[a calculation of effective masses (r²SCAN on HSE06's structure, without spin-orbit coupling)] TiGeO4 in Cmmm, no. 65: energy separation between the VBM and the opposite-spin valence band edge = 0.00 eV
[r2SCAN] Co4Ir in I4/m, no. 87: maximum atomic magnetic moment μ_max = 2.04 Bohr magnetons, magnetic polarization J = 1.71 T, magnitude of the spin polarization at the Fermi level = 60 %, energetic preference for ferromagnetism over the lowest-lying alternative ordering = 186 meV per magnetic atom
[r2SCAN] NbIr5(010) slab in Cmmm, no. 65: work function Φ = 4.96 eV
[r²SCAN+rVV10] Ag2InGaTe2Se2(11-1) slab in C2, no. 5: surface energy per unit area = 0.44 J/m²
[r2SCAN] Ba9In4 in I4/m, no. 87 (remark: the magnetic order is undecided): maximum atomic magnetic moment μ_max = 0.08 Bohr magnetons, magnetic polarization J = 0.00 T, magnitude of the spin polarization at the Fermi level = 11 %
[r2SCAN] FeB-type HfB in Pnma, dilute Cr solute: solution energy of Cr relative to its pure element = 1.48 eV, chromium solution energy E_sol at saturation = 1.48 eV, volume change per Cr solute atom = -7.1 Å³
[r2SCAN] Ti3NiC in Cmcm (remark: −0.83 eV and −1.13 eV on other faces): E_ads(H) from r2SCAN = -1.20 eV
[r²SCAN+rVV10] Na2Co(CO3)2 in R-3: average volume per atom = 10.2 Å3/atom